Formula  Space group  Case  Method  Remark  Result
LaHBrI  R3m  at 0.5 GPa  HSE06+D3  -  a 4.138 Å; lattice parameter c 22.19 Å; crystal density 5.250 g/cm^3; ⟨d_NN⟩ 2.762 Å; minimum first-shell distance around La 2.389 Å; distance from La to its farthest first-shell neighbor 2.389 Å
MgIr3  Imm2  at 3 GPa  PBEsol+SOC  -  average DOS within approximately ±0.2 eV of the Fermi level 0.522 states/eV per atom; avg. Fermi velocity v_F 4.792 10⁵ m/s
W3Cu2Al3  P3m1, #156  -  EAM (force field)  without LO-TO splitting  highest optical phonon frequency at Γ 279 cm^-1
LaYCu2S4  P-3m1, #164  (11-20) plane strained biaxially by +1.5%, remaining dimensions unchanged  M11  -  calculated direct band gap 8.245 eV